crystal & space group & system & theory & remark & result \\
\hline
ruthenium monosilicide (RuSi) & Pm-3m, cubic & point defect Rh_{i} & DFT (r2SCAN) & not checked against measurements & dissolution energy of Rh, referenced to bulk Rh 7.00 eV \\
molybdenum monocarbide (MoC) & P-6m2, hexagonal & point defect Sn_{Mo}, Δμi ≤ 0 and vacancy E_f ≥ 0 as the only bounds on the rich limits, no limits from other compounds & optB86b-vdW on r2SCAN geometries & not checked against measurements & defect formation energy of dissolved Sn, Mo-rich chemical potentials, bulk Sn reference 5.35 eV; defect formation energy of dissolved Sn, C-rich chemical potentials, bulk Sn reference 4.90 eV \\